First-principles data

[r²SCAN with semicore states] amorphous InGaZnO4 cooled from the melt at 3 K/ps, O atom (bonded to 2 In, 1 Ga and 1 Zn at 1.98 to 2.16 Å), defect-free, quenched sample 1 (remark: such values missed their lab check; a learned potential made the glass): ¹⁷O C_Q = 1.26 MHz
[LAK on r²SCAN geometries] amorphous In-Ga-Zn-O (In:Ga:Zn = 3:1:1), O atom (bonded to 1 In, 1 Ga and 1 Zn; 2.38 Å from the defect) at an O vacancy holding two H (charge 0; as two H on metals; the missing O was bonded to 1 In and 3 Zn; nearest metals Zn at 1.9 Å, Zn at 2.1 Å, In at 2.1 Å, Zn at 2.8 Å and Zn at 3.3 Å) (remark: such values missed their lab check; a learned potential made the glass): ¹⁷O C_Q = 3.86 MHz
[HSE06 on r²SCAN geometries] amorphous oxide of In and Zn in the atomic ratio 1:3, O atom (bonded to 1 In and 4 Zn; 3.02 Å from the defect) at an O vacancy (charge 0; the missing O was bonded to 2 In and 2 Zn; nearest metals Zn at 1.5 Å, In at 1.9 Å, In at 2.4 Å, Zn at 2.6 Å and Zn at 3.0 Å) (remark: such values missed their lab check; a learned potential made the glass; it may ionize in a larger cell; includes a lasting rearrangement of the glass; the sign means little, as η is near 1): ¹⁷O C_Q = -3.62 MHz
[HSE06 on r²SCAN geometries] amorphous In-Ga-Zn-O (In:Ga:Zn = 1:3:6), O atom (bonded to 1 Ga and 3 Zn; 3.80 Å from the defect) at interstitial H (charge +1; as a hydroxyl; nearest metals Zn at 2.4 Å, Zn at 2.5 Å, Zn at 2.5 Å, Zn at 2.6 Å and Ga at 2.8 Å) (remark: such values missed their lab check; a learned potential made the glass): ¹⁷O C_Q = 2.67 MHz
[HSE06 on r²SCAN geometries] amorphous In-Ga-Zn-O (In:Ga:Zn = 4:1:1), O atom (bonded to 4 In at 2.06 to 2.27 Å), defect-free, quenched sample 2 (remark: such values missed their lab check; a learned potential made the glass): ¹⁷O C_Q = -2.03 MHz
[HSE06 on r²SCAN geometries] amorphous In-Ga-Zn-O (In:Ga:Zn = 1:2:1), O atom (bonded to 2 In and 1 Zn; 3.66 Å from the defect) at interstitial H (charge -1; as H on metal; nearest metals Zn at 1.6 Å, In at 2.2 Å, Ga at 2.2 Å, Ga at 3.3 Å and Zn at 3.6 Å) (remark: such values missed their lab check; a learned potential made the glass; usually not the lowest form at this charge; includes a lasting rearrangement of the glass): ¹⁷O C_Q = 5.74 MHz
[r2SCAN meta-GGA] amorphous-phase Ga2O3, O atom (bonded to 3 Ga; 3.55 Å from the defect) (the lower in coupling of 2 such) at interstitial H (charge +1; as a hydroxyl; nearest metals Ga at 2.4 Å, Ga at 2.5 Å, Ga at 2.6 Å, Ga at 2.6 Å and Ga at 2.7 Å) (remark: such values missed their lab check; a learned potential made the glass): ¹⁷O C_Q = 5.59 MHz, ηQ = 0.37
[HSE06 on r²SCAN geometries] amorphous In-Ga-Zn-O (In:Ga:Zn = 1:3:2), O atom (bonded to 2 Ga and 1 Zn at 1.82 to 2.00 Å) (the lower in coupling of 2 such), defect-free, quenched sample 7 (remark: such values missed their lab check; a learned potential made the glass): ¹⁷O C_Q = 5.62 MHz
[LAK on r²SCAN geometries] amorphous oxide of In and Ga in the atomic ratio 3:1, O atom (bonded to 2 In and 2 Ga; to 1 In and 2 Ga without the defect; 3.97 Å from the defect) at an O vacancy holding one H (charge -1; as H on metal; the missing O was bonded to 2 In and 1 Ga; nearest metals In at 2.0 Å, In at 2.0 Å, In at 3.4 Å, In at 3.4 Å and In at 3.5 Å) (remark: such values missed their lab check; a learned potential made the glass; metals trap two of the electrons, and in HSE06 such forms are almost never as stable as charge +1): ¹⁷O C_Q = 2.28 MHz
[HSE06 on r²SCAN geometries] amorphous oxide of In and Zn in the atomic ratio 1:1, O atom (bonded to 2 In and 2 Zn; 3.08 Å from the defect) at an O vacancy holding two H (charge +2; as one H on metal and a hydroxyl; the missing O was bonded to 2 In and 1 Zn; nearest metals Zn at 1.9 Å, In at 2.0 Å, In at 2.3 Å, In at 3.2 Å and In at 3.4 Å) (remark: such values missed their lab check; a learned potential made the glass): ¹⁷O C_Q = -3.17 MHz
[r2SCAN meta-GGA] amorphous In2O3, O atom (bonded to 4 In; 3.50 Å from the defect) at interstitial H (charge +1; as a hydroxyl; nearest metals In at 2.6 Å, In at 2.7 Å, In at 2.8 Å, In at 2.9 Å and In at 3.1 Å) (remark: such values missed their lab check; a learned potential made the glass): ¹⁷O C_Q = -1.93 MHz, ηQ = 0.61
[HSE06 on r²SCAN geometries] amorphous oxide of In and Zn in the atomic ratio 5:1, O atom (bonded to 2 In and 2 Zn; 3.16 Å from the defect) at an O vacancy holding one H (charge -1; as H on metal; the missing O was bonded to 3 In; nearest metals In at 1.9 Å, In at 2.0 Å, In at 2.4 Å, In at 2.7 Å and Zn at 4.0 Å) (remark: such values missed their lab check; a learned potential made the glass; the structure isn't a minimum in HSE06; it may ionize in a larger cell; metals trap two of the electrons, and in HSE06 such forms are almost never as stable as charge +1): ¹⁷O C_Q = -2.50 MHz
[HSE06 on r²SCAN geometries] amorphous In-Ga-Zn oxide (In:Ga:Zn = 3:1:2), O atom (bonded to 3 In and 1 Zn; 3.63 Å from the defect) at an O vacancy holding one H (charge +1; as H on metal; the missing O was bonded to 1 In and 3 Zn; nearest metals Zn at 2.0 Å, In at 2.1 Å, Zn at 2.4 Å, Zn at 2.5 Å and Zn at 3.4 Å) (remark: such values missed their lab check; a learned potential made the glass): ¹⁷O C_Q = 1.28 MHz
[HSE06 on r²SCAN geometries] amorphous In-Ga oxide (In:Ga = 1:1), O atom (bonded to 3 Ga; 3.50 Å from the defect) at interstitial H (charge +1; as a hydroxyl; nearest metals Ga at 2.4 Å, In at 2.7 Å, In at 2.8 Å, Ga at 3.1 Å and Ga at 3.3 Å) (remark: such values missed their lab check; a learned potential made the glass): ¹⁷O C_Q = 6.11 MHz
[HSE06 on r²SCAN geometries] amorphous In-Ga-Zn-O (In:Ga:Zn = 2:1:3), O atom (bonded to 2 In and 2 Zn; 3.24 Å from the defect) at an O vacancy holding one H (charge +1; as H on metal; the missing O was bonded to 1 In, 2 Ga and 1 Zn; nearest metals Ga at 1.8 Å, Zn at 2.0 Å, Ga at 2.3 Å, In at 2.6 Å and In at 3.3 Å) (remark: such values missed their lab check; a learned potential made the glass): ¹⁷O C_Q = -1.91 MHz
[r²SCAN with semicore states] amorphous In-Ga-Zn-O (In:Ga:Zn = 1:1:4), O atom (bonded to 2 In and 1 Zn at 1.88 to 2.06 Å), defect-free, quenched sample 3 (remark: such values missed their lab check; a learned potential made the glass): ¹⁷O C_Q = 3.28 MHz
[r2SCAN meta-GGA] amorphous oxide of In and Ga in the atomic ratio 1:2, O atom (bonded to 1 In and 2 Ga; 2.88 Å from the defect) at interstitial H (charge -1; as H on metal; nearest metals Ga at 1.5 Å, In at 3.0 Å, In at 3.0 Å, Ga at 3.1 Å and Ga at 3.2 Å) (remark: such values missed their lab check; a learned potential made the glass; usually not the lowest form at this charge): ¹⁷O C_Q = 4.82 MHz, ηQ = 0.27
[HSE06 on r²SCAN geometries] amorphous In-Ga-Zn-O (In:Ga:Zn = 3:2:1), O atom (bonded to 3 In and 1 Zn; 3.08 Å from the defect) at interstitial H (charge +1; as a hydroxyl; nearest metals Ga at 2.4 Å, In at 2.6 Å, Zn at 2.6 Å, Ga at 2.8 Å and In at 3.1 Å) (remark: such values missed their lab check; a learned potential made the glass): ¹⁷O C_Q = 3.95 MHz
[HSE06 on r²SCAN geometries] amorphous In-Ga-Zn oxide (In:Ga:Zn = 4:2:3), O atom (bonded to 3 In and 1 Zn; 2.53 Å from the defect) at an O vacancy (charge 0; the missing O was bonded to 4 In; nearest metals In at 2.2 Å, In at 2.2 Å, In at 2.4 Å, In at 2.4 Å and In at 3.1 Å) (remark: such values missed their lab check; a learned potential made the glass): ¹⁷O C_Q = 5.79 MHz
[LAK on r²SCAN geometries] amorphous In-Zn oxide (In:Zn = 1:5), O atom (bonded to 4 Zn; 3.43 Å from the defect) (the lower in coupling of 2 such) at an O vacancy (charge +2; the missing O was bonded to 4 Zn; nearest metals Zn at 1.9 Å, Zn at 2.0 Å, Zn at 2.1 Å, Zn at 2.5 Å and Zn at 2.9 Å) (remark: such values missed their lab check; a learned potential made the glass): ¹⁷O C_Q = -1.80 MHz
[r2SCAN meta-GGA] amorphous In-Ga-Zn-O (In:Ga:Zn = 5:1:6), O atom (bonded to 1 In and 3 Zn at 1.97 to 2.12 Å), defect-free, quenched sample 1 (remark: such values missed their lab check; a learned potential made the glass): ¹⁷O C_Q = 3.22 MHz, ηQ = 0.13
[LAK on r²SCAN geometries] amorphous In-Ga oxide (In:Ga = 2:1), O atom (bonded to 3 In and 1 Ga; to 2 In and 1 Ga without the defect; 2.80 Å from the defect) at an O vacancy holding two H (charge 0; as two H on metals; the missing O was bonded to 3 In and 1 Ga; nearest metals Ga at 1.9 Å, In at 2.2 Å, In at 2.3 Å, In at 2.5 Å and In at 3.4 Å) (remark: such values missed their lab check; a learned potential made the glass): ¹⁷O C_Q = 4.06 MHz
[r2SCAN meta-GGA] amorphous In-Ga-Zn-O (In:Ga:Zn = 1:1:2), O atom (bonded to 2 In and 1 Ga; 3.24 Å from the defect) at an O vacancy holding two H (charge 0; as two H on metals; the missing O was bonded to 1 In, 1 Ga and 2 Zn; nearest metals In at 1.9 Å, Zn at 2.4 Å, Zn at 2.4 Å, Ga at 2.7 Å and Zn at 3.4 Å) (remark: such values missed their lab check; a learned potential made the glass; includes a lasting rearrangement of the glass): ¹⁷O C_Q = -3.83 MHz, ηQ = 0.86
[r²SCAN with semicore states] amorphous In-Ga-Zn oxide (In:Ga:Zn = 2:2:1), O atom (bonded to 1 In, 1 Ga and 2 Zn at 1.86 to 2.16 Å), defect-free, quenched sample 8 (remark: such values missed their lab check; a learned potential made the glass): ¹⁷O C_Q = 2.76 MHz
[LAK on r²SCAN geometries] amorphous In-Ga-Zn-O (In:Ga:Zn = 5:1:3), O atom (neighbours Ga at 1.84 Å (which has 4 O), In at 2.19 Å (6 O), In at 2.28 Å (6 O), Zn at 2.35 Å (5 O); 2.68 Å from the defect) at an O vacancy (charge +2; the missing O was bonded to 2 In and 1 Zn; nearest metals Zn at 2.2 Å, In at 2.3 Å, In at 2.7 Å, Zn at 3.2 Å and In at 3.3 Å) (remark: such values missed their lab check; a learned potential made the glass): ¹⁷O C_Q = 3.20 MHz, ηQ = 0.68
[LAK on r²SCAN geometries] amorphous oxide of Ga and Zn in the atomic ratio 1:1, O atom (bonded to 2 Ga and 1 Zn; 3.86 Å from the defect) at interstitial H (charge +1; as a hydroxyl; nearest metals Ga at 2.3 Å, Zn at 2.3 Å, Ga at 2.4 Å, Ga at 2.6 Å and Zn at 2.8 Å) (remark: such values missed their lab check; a learned potential made the glass): ¹⁷O C_Q = 5.93 MHz
[HSE06 on r²SCAN geometries] amorphous In-Ga-Zn-O (In:Ga:Zn = 2:1:1), O atom (bonded to 2 In, 1 Ga and 1 Zn; 2.33 Å from the defect) at interstitial H (charge -1; as H on metal; nearest metals Zn at 1.5 Å, Ga at 2.1 Å, In at 2.6 Å, In at 3.2 Å and Ga at 3.5 Å) (remark: such values missed their lab check; a learned potential made the glass; usually not the lowest form at this charge): ¹⁷O C_Q = -2.42 MHz
[LAK on r²SCAN geometries] amorphous In-Ga-Zn-O (In:Ga:Zn = 10:1:1), O atom (bonded to 4 In; 3.90 Å from the defect) at interstitial H (charge +1; as a hydroxyl; nearest metals In at 2.5 Å, In at 2.6 Å, In at 2.8 Å, In at 2.9 Å and In at 2.9 Å) (remark: such values missed their lab check; a learned potential made the glass; the structure isn't a minimum in HSE06; includes a lasting rearrangement of the glass): ¹⁷O C_Q = 1.53 MHz